Computed values

Calculations on the gas-phase dissociative electron attachment e⁻ + Mo(allyl)(CO) → Mo(allyl)⁻ + CO with PBE0-D3(BJ)//ωB97X-D3(BJ) (remark: not checked against measurements; a ground state's spin is unsure) yield a thermochemical reaction threshold ΔE(0 K) of 1.06 eV.
Calculations on the gas-phase dissociative ionization e⁻ + HfF(NMe2)3 → HfF(NMe2)2 + NMe2⁺ + 2 e⁻ with r2SCAN-D4//ωB97X-D3(BJ) (remark: not checked against measurements; a ground state's spin is unsure; the ion is taken intact, though it has a lower isomer) yield a thermochemical reaction threshold ΔE(0 K) of 12.44 eV.
With CCSD(T)//ωB97X-D3(BJ), we obtain for dissociative electron ionisation of isolated SiH(NSi2H6) (products: SiH, rearranged NSi2H6⁺, 2 e⁻) (remark: not checked against measurements) a thermochemical reaction threshold ΔE(0 K) of 10.44 eV.
Calculations on the gas-phase dissociative electron attachment e⁻ + SiF3(NMe2) → SiF2(NMe2) + F⁻ with B2GP-PLYP-D3(BJ)//ωB97X-D3(BJ) (remark: not checked against measurements) yield a thermochemical reaction threshold ΔE(0 K) of 3.55 eV.